First-principles data

We ran HSE06 ΔSCF on r2SCAN+rVV10 geometries on an N atom (bonded to 2 C and Si, and to Hf of the surface) of intact adsorbed SiMe3(NMe2) on pristine (-111) facet of m-HfO2 (coverage 0.76 per nm²) (remark: its lab check passed, but had no case like this) and found that its binding energy E_b of the nitrogen 1s level with respect to the vacuum level of the surface without adsorbates (calibrated to one measured line) is 404.45 eV.
We ran RPBE ΔSCF on r2SCAN+rVV10 geometries on an N atom (bonded to 2 C and Hf, and to Ir of the surface; one of 2 alike) of intact adsorbed Hf(NMe2)4 on bare Ir(111) (coverage 0.98 per nm²) (remark: its lab check passed, but had no case like this) and found that its binding energy of the N 1s photoemission line (zero at the Fermi level, calibrated using one measured line) is 398.04 eV.
When an N atom (bonded to 2 C and Ta, and to Ga of the surface) of intact adsorbed Ta(NMe2)5 on amorphous InGaZnO4 surface with OH at an areal density of 6.9 nm⁻² (coverage 0.86 per nm²) is calculated with PBEsol ΔSCF on r2SCAN+rVV10 geometries (remark: its lab check passed, but had no case like this; one small patch, and a learned potential made the glass; the surface is metastable, as it has a lower form; at best metastable, as a reacted form is lower), the binding energy E_b of the nitrogen 1s level with respect to the vacuum level of the surface without adsorbates (calibrated to one measured line) is 403.07 eV.
We ran RPBE ΔSCF on r2SCAN+rVV10 geometries on an N atom (bonded to 2 C and Al, and to Al of the surface; one of 2 alike) of intact adsorbed Al(NMe2)3 on bare NiAl(110) (coverage 1.08 per nm²) (remark: its lab check passed, but had no case like this) and found that its binding energy of the N 1s photoemission line (zero at the Fermi level, calibrated using one measured line) is 398.52 eV.
When an N atom (bonded to 3 C and Ni; one of 2 alike) of gaseous bis(1-dimethylamino-2-methyl-2-propoxo)nickel (Ni(dmamp)2) (isolated molecule) is calculated with PBEsol ΔSCF on r2SCAN+rVV10 geometries (remark: its lab check passed, but lacked some of these elements), the N 1s BE (vs. E_vac, one-point calibration to experiment) is 405.59 eV and the N 1s XPS peak shift in binding energy, referenced to N with 3 bonded H neighbours in NH3 vapour is 0.07 eV.
When an N atom (in C2H6NSn; bonded to 2 C and Sn) of reacted Sn(NMe2)4 (split into C2H6NSn (on Si and Ti), 2 × C2H6N (on Ti) and C2H6N (on Si)) on clean C54-TiSi2(001) slab (coverage 0.64 per nm²) is calculated with r2SCAN ΔSCF on r2SCAN+rVV10 geometries (remark: its lab check passed, but had no case like this; the thin slab distorts; the surface is metastable, as it has a lower form; other products may be lower), the binding energy of the N 1s photoemission line (zero at the Fermi level, calibrated using one measured line) is 397.80 eV.
When an N atom (in a molecule with no bond to the surface; bonded to H and 2 Si; accepting an H bond from O, donating an H bond to O) of intact adsorbed SiMe3(NHSiMe3) on amorphous SiO2 with 4.1 OH per nm² (coverage 0.69 per nm²) is calculated with PBEsol ΔSCF on r2SCAN+rVV10 geometries (remark: its lab check passed, but had no case like this; one small patch, and a learned potential made the glass; the surface is metastable, as it has a lower form), the binding energy E_b of the nitrogen 1s level with respect to the vacuum level of the surface without adsorbates (calibrated to one measured line) is 403.30 eV.
When a surface N atom (bonded to H and Si, and to Hf of the adsorbate; donating an H bond to N; level with the adsorbate-free surface's top heavy atom) beside the adsorbed product of the step N-H* + HfCl4 → N-HfCl3* + HCl on β-Si3N4 (10-10) with surface densities of 4.5 nm⁻² for NH2 and 4.5 nm⁻² for NH (coverage 0.76 per nm²) is calculated with PBEsol ΔSCF on r2SCAN+rVV10 geometries (remark: its lab check passed, but had no case like this; the product may have lower forms), the binding energy E_b of the nitrogen 1s level with respect to the vacuum level of the surface without adsorbates (calibrated to one measured line) is 401.19 eV and the N 1s BE shift from the substrate signal is -0.28 eV.
When an N atom (bonded to 2 N, and to Rh of the surface) of intact adsorbed benzotriazole on clean (111) surface of rhodium (coverage 1.01 per nm²) is calculated with RPBE ΔSCF on r2SCAN+rVV10 geometries (remark: its lab check passed, but had no case like this), the binding energy of the N 1s photoemission line (zero at the Fermi level, calibrated using one measured line) is 399.17 eV.
When an N atom (in NH; bonded to H, and to 3 W of the surface) of reacted NH2 (split into NH (on W) and H (on W)) on clean (110) surface of tungsten (coverage 0.88 per nm²) is calculated with RPBE ΔSCF on r2SCAN+rVV10 geometries (remark: its lab check passed, but had no case like this; other products may be lower), the binding energy of the N 1s photoemission line (zero at the Fermi level, calibrated using one measured line) is 397.52 eV.
When an added N atom (bonded to 1 O at 1.54 Å, 1 Al at 1.87 Å, 1 Ga at 2.05 Å and 1 In at 2.26 Å; at the interface) at an O vacancy with added NH (charge +2; 1.4 Å into the amorphous InGaZnO4 from the interface) in a stack of bilayer of a-Al2O3 on top of a-InGaZnO4 is calculated with HSE06 ΔSCF (remark: atoms' shifts narrowly missed their lab check; one small model of the interface; includes a wider rearrangement of the stack; the passivant doesn't stay bonded at the defect), the N 1s binding energy relative to the valence band maximum of amorphous InGaZnO4, calibrated to one measured peak is 396.63 eV.
We ran HSE06 ΔSCF on r2SCAN+rVV10 geometries on a surface N atom (bonded to 2 H and Al, and to Al of the adsorbate; donating 2 H bonds to N; level with the adsorbate-free surface's top heavy atom) beside the adsorbed product of the step N-H* + AlEt3 → N-AlEt2* + C2H6 on AlN(10-10) surface with every topmost Al capped by one NH2 and every topmost N by one H (coverage 1.08 per nm²) (remark: its lab check passed, but had no case like this; the product may have lower forms) and found that its binding energy E_b of the nitrogen 1s level with respect to the vacuum level of the surface without adsorbates (calibrated to one measured line) is 402.62 eV and its N 1s BE shift from the substrate signal is 1.69 eV.